Computed values

With r²SCANh, we obtain for sodalite-type Ca4Al6O12Te a theoretical electronic band gap of 4.26 eV.
Calculations on Cu2TiSe3 (space group C2/m) with HSEsol yield a theoretical electronic band gap of 0.85 eV.
Calculations on InGeSe (space group R-3m) with HSE yield a theoretical electronic band gap of 0.97 eV.
With HSE, we obtain for Ce(AsO4)F (space group Pnma) a theoretical electronic band gap of 3.29 eV.
Calculations on Ga3O3(AsO4) (space group R3m) with r²SCAN yield a theoretical electronic band gap of 3.42 eV.
Calculations on radium hafnium titanium oxide (Ra4Hf3TiO12) (space group P4/mmm) with HSE yield a theoretical electronic band gap of 3.32 eV.
Calculations on BeGeP2 (space group I-42d) with HSE yield a theoretical electronic band gap of 1.60 eV.
With HSE, we obtain for magnesium zirconium nitride (MgZrN2) (space group I41/amd) a theoretical electronic band gap of 1.58 eV.
With HSE, we obtain for scandium zirconium oxide (Sc2Zr2O7) (space group C2/m) a theoretical electronic band gap of 5.95 eV.
Calculations on RbTlTiO3 (space group Pnma) with HSE yield a theoretical electronic band gap of 3.76 eV.
Calculations on TlBiP2Se6 (space group P21/c) with r²SCAN+rVV10 yield a theoretical electronic band gap of 1.55 eV.
Calculations on strontium thulium tantalum oxide (Sr2TmTaO6) (space group Imm2) with HSE (remark: 4f levels left out) yield a theoretical electronic band gap of 5.09 eV.